Computed values

L12 Fe3Pt, (001) in-plane biaxial strain of +1.2%; r²SCAN; calculated band-gap energy: 0.00 eV